Computed values

Task: estimate the DFT (PBE) result for cubic Cs3Sb (-1% axial strain in the [110] direction).
Answer: electron band mass 0.15 m₀

Q: What does DFT (PBEsol) give for an ultrathin sheet of PtPdS4 (platinum palladium sulfide) (+3% in-plane biaxial strain)?
A: The electron band mass is 0.37 m₀.